Relaxed structures from a DFT study of these cases, among others:
- the reaction HF(g) → HF(surface, split or whole) on initially bare amorphous HfO2, after adsorbing 0.8 HF per nm²
- the reaction HF(g) → HF(surface, split or whole) on initially bare amorphous HfO2, after adsorbing 2.5 HF per nm²
- the removal of one surface atom as H2O(g) on initially bare amorphous HfO2, after adsorbing 2.5 HF per nm²
- the reaction HF(g) → HF(surface, split or whole) on initially bare amorphous HfO2, after adsorbing 5.0 HF per nm²
- the removal of one surface atom as HfF4(g) on initially bare amorphous HfO2, after adsorbing 5.0 HF per nm²
- the removal of one surface atom as H2O(g) on initially bare amorphous HfO2, after adsorbing 5.0 HF per nm²
- the reaction HF(g) → HF(surface, split or whole) on initially bare amorphous HfO2, after adsorbing 7.5 HF per nm²
- the removal of one surface atom as HfF4(g) on initially bare amorphous HfO2, after adsorbing 7.5 HF per nm²

They can include metastable forms and reference structures, such as a clean host or a free molecule. Learned potentials proposed many of the starting structures, and made any amorphous part.

The surface at one coverage (FH7Hf28O59), relaxed in r2SCAN+rVV10 with the first 49 atoms held:
95
Lattice="11.0452 0 0 -0.3012 10.8186 0 0 0 31" pbc="T T F"
H 3.936 6.808 2
O 4.147 7.473 2.655
H 0.503 1.544 3.021
H 2.618 3.776 3.005
O 1.034 0.885 3.479
O 1.971 3.436 3.627
H 6.892 8.544 3.691
O 1.544 9.102 3.869
O 9.528 8.735 4.066
Hf 3.057 7.979 4.209
H 4.377 10.627 4.22
O 2.018 6.307 4.3
O 4.565 9.685 4.311
O 6.901 8.257 4.61
Hf -0.088 9.996 4.559
O 10.165 4.413 4.75
Hf 2.333 1.742 4.914
O 4.261 1.958 4.916
Hf 1.026 4.792 4.981
H 6.879 6.044 4.958
O 9.872 0.572 5.287
O 6.962 5.309 5.578
O 7.571 2.533 5.751
Hf 8.725 8.243 5.782
O 1.72 0.124 5.932
Hf 5.617 9.168 6.042
O 1.548 3.061 6.129
Hf 8.717 4.309 6.109
O 3.958 7.954 6.117
Hf 5.618 2.347 6.356
O 9.403 6.454 6.389
O 10.53 9.066 6.431
O 5.564 0.263 6.567
Hf 8.797 1.012 6.78
O 7.66 9.826 6.836
O 0.983 5.385 6.872
O 5.046 4.194 6.951
O 6.887 7.56 6.973
O 9.74 2.813 7.215
Hf 6.206 5.764 7.69
O 1.466 8.172 7.661
Hf 0.733 10.249 7.7
Hf -0.152 6.857 7.828
Hf 0.517 3.438 7.92
O 7.726 4.499 7.956
O 4.279 2.079 8.061
O 6.846 1.814 8.203
Hf 3.387 7.977 8.179
O 5.192 9.052 8.168
O 9.94 0.191 8.289
O 4.168 6.135 8.319
O 0.988 1.492 8.37
Hf 5.138 0.292 8.645
O 10.319 5.051 8.614
O 2.805 10.189 8.55
Hf 7.391 8.721 8.748
Hf 4.012 3.962 8.757
O 9.416 8.09 8.836
O 2.038 4.084 9.143
O 6.772 6.892 9.414
Hf 7.475 3.127 9.617
O 5.773 4.431 9.633
O 6.68 10.449 9.577
O 0.466 9.933 9.721
O 0.473 6.85 9.948
Hf 10.753 1.05 10.026
O -0.057 3.132 10.193
O 3.076 8.127 10.261
O 8.752 1.663 10.399
O 4.458 0.201 10.539
O 3.833 2.834 10.573
Hf 10.399 5.161 10.607
O 8.403 4.721 10.687
Hf 10.275 8.553 10.8
Hf 2.279 10.079 10.764
O 7.925 8.667 10.945
Hf 1.942 3.286 11.015
O 1.555 1.248 11.109
O 6.322 2.545 11.205
O 3.424 5.235 11.178
Hf 7.58 6.54 11.201
Hf 7.671 10.769 11.265
O 9.696 10.451 11.432
Hf 2.104 6.792 11.485
Hf 5.084 4.251 11.748
O 9.579 6.787 11.672
O 0.958 4.946 11.833
O 1.026 8.649 11.817
Hf 4.999 1.236 12.188
O 6.251 5.766 12.344
O 6.646 0.245 12.656
O 3.127 10.636 12.692
O 4.49 2.933 13.108
F 2.746 7.058 13.263
H 2.656 10.43 13.503

The surface at one coverage (F3H9Hf28O59), relaxed in r2SCAN+rVV10 with the first 49 atoms held:
99
Lattice="11.0452 0 0 -0.3012 10.8186 0 0 0 31" pbc="T T F"
H 3.936 6.808 2
O 4.147 7.473 2.655
H 0.503 1.544 3.021
H 2.618 3.776 3.005
O 1.034 0.885 3.479
O 1.971 3.436 3.627
H 6.892 8.544 3.691
O 1.544 9.102 3.869
O 9.528 8.735 4.066
Hf 3.057 7.979 4.209
H 4.377 10.627 4.22
O 2.018 6.307 4.3
O 4.565 9.685 4.311
O 6.901 8.257 4.61
Hf -0.088 9.996 4.559
O 10.165 4.413 4.75
Hf 2.333 1.742 4.914
O 4.261 1.958 4.916
Hf 1.026 4.792 4.981
H 6.879 6.044 4.958
O 9.872 0.572 5.287
O 6.962 5.309 5.578
O 7.571 2.533 5.751
Hf 8.725 8.243 5.782
O 1.72 0.124 5.932
Hf 5.617 9.168 6.042
O 1.548 3.061 6.129
Hf 8.717 4.309 6.109
O 3.958 7.954 6.117
Hf 5.618 2.347 6.356
O 9.403 6.454 6.389
O 10.53 9.066 6.431
O 5.564 0.263 6.567
Hf 8.797 1.012 6.78
O 7.66 9.826 6.836
O 0.983 5.385 6.872
O 5.046 4.194 6.951
O 6.887 7.56 6.973
O 9.74 2.813 7.215
Hf 6.206 5.764 7.69
O 1.466 8.172 7.661
Hf 0.733 10.249 7.7
Hf -0.152 6.857 7.828
Hf 0.517 3.438 7.92
O 7.726 4.499 7.956
O 4.279 2.079 8.061
O 6.846 1.814 8.203
Hf 3.387 7.977 8.179
O 5.192 9.052 8.168
O 9.947 0.183 8.272
O 4.176 6.142 8.347
O 0.978 1.493 8.365
O 10.3 5.049 8.626
O 2.77 10.196 8.575
Hf 5.162 0.329 8.656
Hf 7.382 8.702 8.743
Hf 4.055 3.973 8.837
O 9.398 8.096 8.846
O 2.055 4.055 9.154
O 6.755 6.872 9.409
O 6.716 10.452 9.492
Hf 7.417 3.163 9.598
O 5.811 4.377 9.643
O 0.419 9.9 9.74
O 0.423 6.852 9.941
Hf 10.744 1.058 10.007
O -0.047 3.147 10.243
O 3.018 8.111 10.249
O 8.824 1.765 10.348
O 4.448 0.091 10.56
O 3.833 2.731 10.582
Hf 10.314 5.136 10.616
O 8.324 4.71 10.797
Hf 10.137 8.596 10.792
Hf 2.238 10.098 10.76
O 6.431 1.845 10.901
O 7.838 8.67 10.939
O 1.53 1.206 11.086
Hf 1.924 3.302 11.082
Hf 7.809 0.196 11.172
O 3.327 5.222 11.151
Hf 7.477 6.564 11.222
Hf 1.952 6.836 11.381
O 9.536 10.497 11.376
O 9.499 6.813 11.648
Hf 4.723 1.567 11.929
O 0.877 5.006 11.851
O 0.985 8.613 11.87
O 6.049 6.196 12.49
O 3.091 10.811 12.696
O 6.411 0.22 12.762
F 5.583 3.37 12.832
Hf 4.457 5.098 12.799
O 3.073 3.039 12.925
F 3.142 6.823 13.089
H 5.862 10.266 13.28
H 2.751 0.109 13.403
H 2.744 3.025 13.83
F 4.069 4.942 14.68

The surface at one coverage (F6H12Hf28O59), relaxed in r2SCAN+rVV10 with the first 49 atoms held:
105
Lattice="11.0452 0 0 -0.3012 10.8186 0 0 0 31" pbc="T T F"
H 3.936 6.808 2
O 4.147 7.473 2.655
H 0.503 1.544 3.021
H 2.618 3.776 3.005
O 1.034 0.885 3.479
O 1.971 3.436 3.627
H 6.892 8.544 3.691
O 1.544 9.102 3.869
O 9.528 8.735 4.066
Hf 3.057 7.979 4.209
H 4.377 10.627 4.22
O 2.018 6.307 4.3
O 4.565 9.685 4.311
O 6.901 8.257 4.61
Hf -0.088 9.996 4.559
O 10.165 4.413 4.75
Hf 2.333 1.742 4.914
O 4.261 1.958 4.916
Hf 1.026 4.792 4.981
H 6.879 6.044 4.958
O 9.872 0.572 5.287
O 6.962 5.309 5.578
O 7.571 2.533 5.751
Hf 8.725 8.243 5.782
O 1.72 0.124 5.932
Hf 5.617 9.168 6.042
O 1.548 3.061 6.129
Hf 8.717 4.309 6.109
O 3.958 7.954 6.117
Hf 5.618 2.347 6.356
O 9.403 6.454 6.389
O 10.53 9.066 6.431
O 5.564 0.263 6.567
Hf 8.797 1.012 6.78
O 7.66 9.826 6.836
O 0.983 5.385 6.872
O 5.046 4.194 6.951
O 6.887 7.56 6.973
O 9.74 2.813 7.215
Hf 6.206 5.764 7.69
O 1.466 8.172 7.661
Hf 0.733 10.249 7.7
Hf -0.152 6.857 7.828
Hf 0.517 3.438 7.92
O 7.726 4.499 7.956
O 4.279 2.079 8.061
O 6.846 1.814 8.203
Hf 3.387 7.977 8.179
O 5.192 9.052 8.168
O 9.947 0.157 8.269
O 0.971 1.459 8.333
O 4.198 6.104 8.361
O 2.81 10.166 8.53
Hf 5.202 0.327 8.645
O 10.332 5.042 8.618
O 9.397 8.085 8.736
Hf 7.359 8.674 8.731
Hf 4.037 3.998 8.779
O 2.123 3.785 9.142
O 6.813 6.827 9.441
O 6.695 10.451 9.473
Hf 7.432 3.086 9.689
O 0.441 9.859 9.718
O 5.664 4.168 9.937
Hf 10.783 1.042 9.991
O 0.391 6.89 9.963
O -0.041 3.13 10.233
O 2.944 8.099 10.217
O 8.862 1.733 10.261
O 4.393 0.28 10.494
Hf 10.248 5.144 10.601
O 8.325 4.646 10.749
Hf 10.049 8.578 10.67
Hf 2.301 10.114 10.654
O 7.933 8.761 10.77
O 3.218 5.102 10.954
Hf 7.893 0.132 11.138
O 1.595 1.172 11.057
O 6.54 1.772 11.081
Hf 1.865 3.272 11.185
O 3.86 2.752 11.434
Hf 2.024 6.688 11.365
Hf 7.378 6.686 11.439
O 9.613 10.505 11.374
F 5.244 6.496 11.554
O 9.433 6.829 11.594
O 0.817 4.996 11.827
O 0.855 8.663 11.894
Hf 4.889 4.491 12.073
Hf 4.886 1.139 12.279
O 3.271 10.198 12.526
O 6.256 10.624 12.719
O 6.775 5.142 12.77
H 0.877 8.715 12.856
H 7.363 4.433 13.044
F 7.014 7.869 12.97
H 6.23 9.711 13.06
F 5.708 2.885 13.184
F 2.472 7.116 13.177
O 1.782 2.969 13.386
H 2.891 10.088 13.401
F 3.799 4.784 13.634
H 2.485 2.332 13.699
H 2 3.803 13.832
F 3.772 1.444 13.943

The surface at one coverage (F9H15Hf28O59), relaxed in r2SCAN+rVV10 with the first 49 atoms held:
111
Lattice="11.0452 0 0 -0.3012 10.8186 0 0 0 31" pbc="T T F"
H 3.936 6.808 2
O 4.147 7.473 2.655
H 0.503 1.544 3.021
H 2.618 3.776 3.005
O 1.034 0.885 3.479
O 1.971 3.436 3.627
H 6.892 8.544 3.691
O 1.544 9.102 3.869
O 9.528 8.735 4.066
Hf 3.057 7.979 4.209
H 4.377 10.627 4.22
O 2.018 6.307 4.3
O 4.565 9.685 4.311
O 6.901 8.257 4.61
Hf -0.088 9.996 4.559
O 10.165 4.413 4.75
Hf 2.333 1.742 4.914
O 4.261 1.958 4.916
Hf 1.026 4.792 4.981
H 6.879 6.044 4.958
O 9.872 0.572 5.287
O 6.962 5.309 5.578
O 7.571 2.533 5.751
Hf 8.725 8.243 5.782
O 1.72 0.124 5.932
Hf 5.617 9.168 6.042
O 1.548 3.061 6.129
Hf 8.717 4.309 6.109
O 3.958 7.954 6.117
Hf 5.618 2.347 6.356
O 9.403 6.454 6.389
O 10.53 9.066 6.431
O 5.564 0.263 6.567
Hf 8.797 1.012 6.78
O 7.66 9.826 6.836
O 0.983 5.385 6.872
O 5.046 4.194 6.951
O 6.887 7.56 6.973
O 9.74 2.813 7.215
Hf 6.206 5.764 7.69
O 1.466 8.172 7.661
Hf 0.733 10.249 7.7
Hf -0.152 6.857 7.828
Hf 0.517 3.438 7.92
O 7.726 4.499 7.956
O 4.279 2.079 8.061
O 6.846 1.814 8.203
Hf 3.387 7.977 8.179
O 5.192 9.052 8.168
O 10.009 0.146 8.206
O 1.018 1.488 8.36
O 4.209 6.121 8.377
O 10.3 5.041 8.622
O 2.832 10.184 8.562
Hf 5.194 0.325 8.664
O 9.358 8.075 8.728
Hf 4.014 3.956 8.835
Hf 7.322 8.719 8.759
O 2.047 4.057 9.17
O 6.732 6.85 9.461
Hf 7.578 3.12 9.551
O 6.659 10.474 9.56
O 0.437 9.825 9.704
O 5.795 4.16 9.807
Hf 10.753 0.999 9.957
O 0.372 6.901 9.955
O 8.862 1.671 10.168
O -0.084 3.1 10.216
O 2.93 8.124 10.232
O 4.388 0.225 10.571
Hf 10.315 5.138 10.601
Hf 10.034 8.55 10.654
Hf 2.268 10.096 10.694
O 3.748 3.022 10.768
O 8.347 4.676 10.78
O 7.932 8.714 10.798
O 1.531 1.097 11.064
O 6.617 2.015 11.09
F 3.55 5.571 11.086
Hf 1.808 3.117 11.155
Hf 7.924 0.163 11.273
Hf 7.443 6.591 11.322
O 9.615 10.467 11.33
H 4.657 0.633 11.44
Hf 2.002 6.763 11.431
O 9.454 6.796 11.613
O 0.967 4.991 11.719
Hf 5.396 3.357 11.882
O 0.795 8.568 11.916
O 6.149 5.277 12.289
F 2.824 9.992 12.623
O 6.217 10.268 12.653
O 4.698 1.523 12.799
F 6.643 7.647 12.803
H 0.878 8.821 12.844
H 6.177 9.302 12.802
H 5.709 5.698 13.039
F 8.235 1.124 13.121
F 2.088 2.938 13.111
H 3.801 1.534 13.156
F 2.508 7.055 13.253
F 6.656 2.96 13.588
H 3.341 3.849 13.753
O 4.3 4.049 13.783
H 3.876 10.034 13.925
Hf 6.353 0.971 14.153
H 4.647 3.495 14.517
O 4.514 10.227 14.651
F 5.177 1.957 15.415
H 4.008 10.436 15.444
F 7.338 0.248 15.609

The surface at one coverage (F9H15Hf28O59), relaxed in r2SCAN+rVV10 with the first 49 atoms held:
111
Lattice="11.0452 0 0 -0.3012 10.8186 0 0 0 31" pbc="T T F"
H 3.936 6.808 2
O 4.147 7.473 2.655
H 0.503 1.544 3.021
H 2.618 3.776 3.005
O 1.034 0.885 3.479
O 1.971 3.436 3.627
H 6.892 8.544 3.691
O 1.544 9.102 3.869
O 9.528 8.735 4.066
Hf 3.057 7.979 4.209
H 4.377 10.627 4.22
O 2.018 6.307 4.3
O 4.565 9.685 4.311
O 6.901 8.257 4.61
Hf -0.088 9.996 4.559
O 10.165 4.413 4.75
Hf 2.333 1.742 4.914
O 4.261 1.958 4.916
Hf 1.026 4.792 4.981
H 6.879 6.044 4.958
O 9.872 0.572 5.287
O 6.962 5.309 5.578
O 7.571 2.533 5.751
Hf 8.725 8.243 5.782
O 1.72 0.124 5.932
Hf 5.617 9.168 6.042
O 1.548 3.061 6.129
Hf 8.717 4.309 6.109
O 3.958 7.954 6.117
Hf 5.618 2.347 6.356
O 9.403 6.454 6.389
O 10.53 9.066 6.431
O 5.564 0.263 6.567
Hf 8.797 1.012 6.78
O 7.66 9.826 6.836
O 0.983 5.385 6.872
O 5.046 4.194 6.951
O 6.887 7.56 6.973
O 9.74 2.813 7.215
Hf 6.206 5.764 7.69
O 1.466 8.172 7.661
Hf 0.733 10.249 7.7
Hf -0.152 6.857 7.828
Hf 0.517 3.438 7.92
O 7.726 4.499 7.956
O 4.279 2.079 8.061
O 6.846 1.814 8.203
Hf 3.387 7.977 8.179
O 5.192 9.052 8.168
O 9.983 0.151 8.235
O 0.995 1.498 8.323
O 4.176 6.149 8.406
O 2.825 10.198 8.526
Hf 5.207 0.296 8.631
O 10.326 5.057 8.742
O 9.4 8.078 8.736
Hf 4.018 3.91 8.829
Hf 7.362 8.751 8.799
O 2.072 4.031 9.208
O 6.714 6.926 9.442
Hf 7.494 3.144 9.534
O 5.815 4.521 9.631
O 6.636 10.503 9.619
O 0.474 9.863 9.704
Hf 10.75 1.045 9.954
O 0.386 6.924 10.036
O 8.799 1.663 10.193
O 2.92 8.169 10.206
O -0.048 3.1 10.265
O 4.413 0.413 10.456
Hf 2.359 10.192 10.643
O 3.888 2.982 10.697
Hf 10.092 8.609 10.653
O 8.084 8.92 10.743
Hf 10.303 5.069 10.763
O 8.261 4.482 10.95
O 1.624 1.128 10.962
Hf 5.898 6.176 11.084
O 6.569 2.293 11.206
Hf 1.92 3.124 11.223
F 3.776 5.738 11.153
Hf 7.986 0.089 11.328
Hf 2.002 6.855 11.424
O 9.764 10.574 11.414
F 5.123 7.871 11.602
O 1.124 5.002 11.704
O 9.707 6.857 11.788
O 0.983 8.74 11.924
Hf 4.747 1.648 12.053
H 8.83 6.808 12.223
F 6.178 0.036 12.386
F 5.931 4.613 12.422
F 7.252 6.747 12.437
Hf 7.649 3.415 12.74
O 3.139 10.703 12.66
F 9.709 4.021 12.797
H 0.257 1.539 12.921
F 8.496 1.556 12.926
H 0.998 8.902 12.875
O 0.586 2.441 13.04
O 3.153 2.694 12.966
H 7.512 8.661 12.999
H 3.698 10.001 13.019
H 10.841 3.021 13.15
F 2.483 7.124 13.27
O 7.875 9.528 13.26
H 2.646 2.346 13.706
O 5.963 2.335 13.67
H 7.314 9.845 13.977
H 5.596 2.865 14.384
F 7.662 4.238 14.468

The surface at one coverage (F12H18Hf28O59), relaxed in r2SCAN+rVV10 with the first 49 atoms held:
117
Lattice="11.0452 0 0 -0.3012 10.8186 0 0 0 31" pbc="T T F"
H 3.936 6.808 2
O 4.147 7.473 2.655
H 0.503 1.544 3.021
H 2.618 3.776 3.005
O 1.034 0.885 3.479
O 1.971 3.436 3.627
H 6.892 8.544 3.691
O 1.544 9.102 3.869
O 9.528 8.735 4.066
Hf 3.057 7.979 4.209
H 4.377 10.627 4.22
O 2.018 6.307 4.3
O 4.565 9.685 4.311
O 6.901 8.257 4.61
Hf -0.088 9.996 4.559
O 10.165 4.413 4.75
Hf 2.333 1.742 4.914
O 4.261 1.958 4.916
Hf 1.026 4.792 4.981
H 6.879 6.044 4.958
O 9.872 0.572 5.287
O 6.962 5.309 5.578
O 7.571 2.533 5.751
Hf 8.725 8.243 5.782
O 1.72 0.124 5.932
Hf 5.617 9.168 6.042
O 1.548 3.061 6.129
Hf 8.717 4.309 6.109
O 3.958 7.954 6.117
Hf 5.618 2.347 6.356
O 9.403 6.454 6.389
O 10.53 9.066 6.431
O 5.564 0.263 6.567
Hf 8.797 1.012 6.78
O 7.66 9.826 6.836
O 0.983 5.385 6.872
O 5.046 4.194 6.951
O 6.887 7.56 6.973
O 9.74 2.813 7.215
Hf 6.206 5.764 7.69
O 1.466 8.172 7.661
Hf 0.733 10.249 7.7
Hf -0.152 6.857 7.828
Hf 0.517 3.438 7.92
O 7.726 4.499 7.956
O 4.279 2.079 8.061
O 6.846 1.814 8.203
Hf 3.387 7.977 8.179
O 5.192 9.052 8.168
O 9.992 0.163 8.233
O 4.21 6.14 8.313
O 1.007 1.48 8.361
Hf 5.212 0.336 8.618
O 2.8 10.221 8.566
O 10.342 5.046 8.685
O 9.36 8.089 8.746
Hf 3.978 3.965 8.787
Hf 7.315 8.695 8.792
O 2.022 4.019 9.173
O 6.726 6.844 9.486
Hf 7.55 3.156 9.573
O 6.662 10.48 9.587
O 0.439 9.838 9.718
O 5.751 4.117 9.782
Hf 10.771 1.019 9.979
O 0.395 6.934 9.982
O 8.841 1.684 10.213
O 2.993 8.158 10.214
O -0.04 3.079 10.278
O 4.452 0.158 10.518
O 3.755 2.814 10.542
O 8.286 4.749 10.69
Hf 10.32 5.103 10.714
F 3.475 5.515 10.736
Hf 10.03 8.553 10.664
Hf 2.283 10.133 10.668
O 7.918 8.697 10.836
O 1.592 1.094 11.075
O 6.657 2.095 11.247
Hf 1.898 3.145 11.189
H 5.01 0.176 11.308
Hf 7.883 0.227 11.276
Hf 2.043 6.777 11.342
O 9.592 10.49 11.343
Hf 7.442 6.562 11.391
O 9.479 6.818 11.624
O 1.086 5.035 11.687
Hf 5.199 3.343 11.81
O 0.906 8.633 11.926
O 5.796 5.344 12.059
F 5.879 10.435 12.398
F 3.078 10.059 12.616
F 9.886 4.156 12.675
F 4.539 1.535 12.845
F 3.285 3.742 12.762
H 5.525 5.708 12.911
F 6.693 7.583 12.935
H 0.98 8.845 12.865
F 2.767 7.069 13.141
O 0.886 2.73 13.205
H 0.082 3.305 13.217
H 8.866 4.771 13.169
O 8.379 0.578 13.422
F 8.038 5.306 13.448
H 9.295 0.459 13.691
H 5.503 8.218 13.789
H 1.479 3.064 13.89
O 5.921 3.474 13.901
H 3.93 8.058 13.884
H 7.765 0.202 14.123
H 6.712 3.982 14.127
O 4.688 8.586 14.204
Hf 4.504 10.77 14.15
H 5.671 2.796 14.587
F 6.316 10.44 14.919
F 2.975 10.397 15.222
F 5.041 1.566 15.295

The surface at one coverage (F12H18Hf28O59), relaxed in r2SCAN+rVV10 with the first 49 atoms held:
117
Lattice="11.0452 0 0 -0.3012 10.8186 0 0 0 31" pbc="T T F"
H 3.936 6.808 2
O 4.147 7.473 2.655
H 0.503 1.544 3.021
H 2.618 3.776 3.005
O 1.034 0.885 3.479
O 1.971 3.436 3.627
H 6.892 8.544 3.691
O 1.544 9.102 3.869
O 9.528 8.735 4.066
Hf 3.057 7.979 4.209
H 4.377 10.627 4.22
O 2.018 6.307 4.3
O 4.565 9.685 4.311
O 6.901 8.257 4.61
Hf -0.088 9.996 4.559
O 10.165 4.413 4.75
Hf 2.333 1.742 4.914
O 4.261 1.958 4.916
Hf 1.026 4.792 4.981
H 6.879 6.044 4.958
O 9.872 0.572 5.287
O 6.962 5.309 5.578
O 7.571 2.533 5.751
Hf 8.725 8.243 5.782
O 1.72 0.124 5.932
Hf 5.617 9.168 6.042
O 1.548 3.061 6.129
Hf 8.717 4.309 6.109
O 3.958 7.954 6.117
Hf 5.618 2.347 6.356
O 9.403 6.454 6.389
O 10.53 9.066 6.431
O 5.564 0.263 6.567
Hf 8.797 1.012 6.78
O 7.66 9.826 6.836
O 0.983 5.385 6.872
O 5.046 4.194 6.951
O 6.887 7.56 6.973
O 9.74 2.813 7.215
Hf 6.206 5.764 7.69
O 1.466 8.172 7.661
Hf 0.733 10.249 7.7
Hf -0.152 6.857 7.828
Hf 0.517 3.438 7.92
O 7.726 4.499 7.956
O 4.279 2.079 8.061
O 6.846 1.814 8.203
Hf 3.387 7.977 8.179
O 5.192 9.052 8.168
O 10.01 0.135 8.2
O 0.996 1.504 8.314
O 4.132 6.141 8.363
Hf 5.196 0.308 8.64
O 2.835 10.202 8.558
O 10.367 5.113 8.748
Hf 4.019 3.939 8.808
O 9.405 8.12 8.78
Hf 7.37 8.779 8.808
O 2.046 4.043 9.211
O 6.685 6.942 9.403
Hf 7.42 3.185 9.504
O 5.812 4.419 9.54
O 0.467 9.88 9.71
O 6.627 10.487 9.652
Hf 10.721 1.073 9.923
O 8.779 1.626 10.084
O -0.065 3.124 10.244
H 6.396 6.626 10.263
O 0.314 6.985 10.25
O 2.993 8.168 10.285
O 4.416 0.528 10.481
O 3.855 3.065 10.722
Hf 10.335 5.038 10.749
Hf 10.142 8.676 10.702
Hf 2.376 10.26 10.67
O 8.454 4.264 10.864
O 8.039 8.9 10.862
O 1.568 1.156 10.96
Hf 1.885 3.141 11.232
O 6.656 2.279 11.315
F 9.046 6.675 11.27
Hf 7.939 0.259 11.361
O 9.727 10.631 11.403
Hf 1.99 6.943 11.556
O 1.165 5.05 11.699
O 3.97 5.97 11.662
H 4.695 6.624 11.819
O 1.086 8.904 11.923
Hf 4.74 1.775 12.086
H 4.249 5.146 12.107
F 5.903 7.701 12.111
F 6.12 0.116 12.372
O 3.446 0.03 12.614
Hf 7.657 3.648 12.676
Hf 7.779 7.78 12.745
F 8.587 1.773 12.831
F 5.596 3.855 12.81
F 9.827 8.245 12.797
F 9.686 4.377 12.926
F 7.405 5.72 12.94
H 0.941 9.114 12.858
H 10.477 10.749 12.916
O 0.56 2.684 13.044
O 3.115 2.818 12.969
H 10.824 3.246 13.221
F 7.781 9.81 13.165
H 2.801 0.096 13.327
H 0.388 1.76 13.343
F 2.145 7.154 13.456
O 0.306 0.084 13.711
H 2.679 2.652 13.808
O 5.398 1.649 14.278
H 5.85 0.806 14.418
H 10.491 10.673 14.461
H 5.995 2.345 14.63
F 7.474 3.35 14.61
F 7.706 7.707 14.639

The surface at one coverage (F18H24Hf28O59), relaxed in r2SCAN+rVV10 with the first 49 atoms held:
129
Lattice="11.0452 0 0 -0.3012 10.8186 0 0 0 31" pbc="T T F"
H 3.936 6.808 2
O 4.147 7.473 2.655
H 0.503 1.544 3.021
H 2.618 3.776 3.005
O 1.034 0.885 3.479
O 1.971 3.436 3.627
H 6.892 8.544 3.691
O 1.544 9.102 3.869
O 9.528 8.735 4.066
Hf 3.057 7.979 4.209
H 4.377 10.627 4.22
O 2.018 6.307 4.3
O 4.565 9.685 4.311
O 6.901 8.257 4.61
Hf -0.088 9.996 4.559
O 10.165 4.413 4.75
Hf 2.333 1.742 4.914
O 4.261 1.958 4.916
Hf 1.026 4.792 4.981
H 6.879 6.044 4.958
O 9.872 0.572 5.287
O 6.962 5.309 5.578
O 7.571 2.533 5.751
Hf 8.725 8.243 5.782
O 1.72 0.124 5.932
Hf 5.617 9.168 6.042
O 1.548 3.061 6.129
Hf 8.717 4.309 6.109
O 3.958 7.954 6.117
Hf 5.618 2.347 6.356
O 9.403 6.454 6.389
O 10.53 9.066 6.431
O 5.564 0.263 6.567
Hf 8.797 1.012 6.78
O 7.66 9.826 6.836
O 0.983 5.385 6.872
O 5.046 4.194 6.951
O 6.887 7.56 6.973
O 9.74 2.813 7.215
Hf 6.206 5.764 7.69
O 1.466 8.172 7.661
Hf 0.733 10.249 7.7
Hf -0.152 6.857 7.828
Hf 0.517 3.438 7.92
O 7.726 4.499 7.956
O 4.279 2.079 8.061
O 6.846 1.814 8.203
Hf 3.387 7.977 8.179
O 5.192 9.052 8.168
O 9.925 0.157 8.25
O 0.952 1.469 8.324
O 4.164 6.133 8.399
O 2.765 10.186 8.518
Hf 5.198 0.294 8.635
O 10.389 5.098 8.728
O 9.424 8.104 8.703
Hf 7.404 8.812 8.795
Hf 4.054 3.901 8.854
O 2.088 3.936 9.192
O 6.67 6.991 9.427
Hf 7.48 3.18 9.523
O 5.866 4.347 9.595
O 0.365 9.854 9.718
O 6.545 10.49 9.677
Hf 10.682 1.07 9.929
O -0.071 3.111 10.181
O 0.42 6.971 10.185
O 3.038 8.197 10.239
O 8.727 1.576 10.259
H 6.878 6.67 10.326
O 4.313 0.38 10.452
H 4.67 6.254 10.58
Hf 2.269 10.18 10.62
Hf 10.102 8.532 10.725
O 8.17 9.09 10.708
O 3.855 2.969 10.803
Hf 10.439 5.084 10.778
F 9.107 6.663 10.829
O 1.527 1.106 10.962
F 6.371 2.052 11.04
O 8.528 4.223 11.012
O 3.981 5.871 11.149
Hf 1.858 3.089 11.211
Hf 7.873 0.113 11.44
H 7.958 4.895 11.447
Hf 2.099 6.918 11.476
O 1.368 5.043 11.569
O 9.825 10.663 11.621
H 4.423 5.341 11.865
F 6.835 6.096 11.946
O 1.09 8.81 11.925
Hf 4.572 1.51 12.087
O 6.045 0.003 12.459
H 10.268 10.81 12.478
O 3.003 10.724 12.638
F 0.502 2.896 12.791
F 10.179 5.389 12.806
F 9.849 8.08 12.766
H 5.511 9.962 12.848
H 0.994 9.008 12.867
F 8.156 1.547 12.982
F 3.031 2.539 13.061
F 5.527 8.033 13.235
H 2.643 0.083 13.317
F 4.98 4.884 13.251
F 7.981 9.82 13.319
F 2.44 7.048 13.368
H 6.699 2.134 13.613
H 10.399 3.169 13.646
O 5.755 2.406 13.687
H 8.973 2.417 13.713
H 5.706 3.38 13.74
Hf 6.296 6.343 13.873
H 0.058 5.373 13.964
H 9.021 3.961 14.15
F 10.733 10.228 14.071
O 9.541 3.12 14.196
F 7.555 4.831 14.256
H 3.025 3.985 14.445
Hf 9.299 8.974 14.608
F 7.845 7.476 14.673
H 1.504 5.147 14.934
O 0.468 5.413 14.888
O 2.788 4.634 15.123
H 3.523 5.272 15.167
H 0.268 6.321 15.225
F 5.153 6.226 15.437
F 10.566 7.728 15.436
F 8.683 9.92 16.126
